First-principles data

Crystal; Case; Functional; Remark; Ga 2p chemical shift in binding energy, referenced to the average of all Ga sites in the defect-free film [eV]
amorphous indium gallium oxide with an atomic In:Ga ratio of 1:5; "Ga atom (neighbours O at 1.81, 1.83, 1.86 and 1.87 Å; nearest metal Ga at 3.02 Å; 2.45 Å from the defect) at interstitial H (charge +1; as a hydroxyl; nearest metals Ga at 2.4 Å, Ga at 2.5 Å, Ga at 2.6 Å, Ga at 3.0 Å and Ga at 3.4 Å)"; r²SCAN ΔSCF; "not checked against measurements; a learned potential made the glass; without the cell's charged background, about 0.2 eV higher per unit of positive charge"; 0.17